Formula	Case	Theory	Remark	Energy of the transition state less that on the clean surface, both relative to the gas [eV]
MoOF$_4$* → MoF$_4$* + O* on Mo(110) precovered with 14.3 Zn/nm²	slab cell with a surface area of 1.12 nm²	r2SCAN+rVV10//rev-vdW-DF2	the same calculation in rev-vdW-DF2 missed its lab check on clean surfaces' barriers; DFT didn't follow the whole path; it binds differently on the clean surface	3.85
CH$_3$OH(ads) → CH$_2$OH(ads) + H(ads) on Ru(10$\bar{1}$5) with 1.2 nm⁻² of preadsorbed 2,4-dimethylpentadienyl	1.69 nm² cell, dmpd: 2,4-dimethylpentadienyl	RPBE//rev-vdW-DF2	the clean surface's cell may differ in width	0.16
the reaction Ni(EtCp)2* → Ni(EtCp)* + (EtCp)* on Ni/Si-terminated NiSi(111) precovered with 2.6 Si per nm²	1.54 nm² cell	optB88-vdW//rev-vdW-DF2	the same calculation in rev-vdW-DF2 missed its lab check on clean surfaces' barriers; DFT didn't follow the whole path; the clean surface's value is doubtful	0.85
surface reaction HCOOH_ads → COOH_ads + H_ads on Rh(111) with 3.0 × 10¹⁴ cm⁻² of preadsorbed PF$_3$	slab cell with a surface area of 1.01 nm²	r2SCAN+rVV10//rev-vdW-DF2	the same calculation in rev-vdW-DF2 missed its lab check on clean surfaces' barriers; the slab's lower magnetic state isn't used; the clean surface's value is doubtful	-0.12